Calculated properties

Formula; Space group; Theory; Mixing energy relative to ScSeCl and ScTeCl in the Pmmn structure [meV atom⁻¹]
Sc2TeSeCl2; C2/c; r²SCAN+D3(BJ); 9.192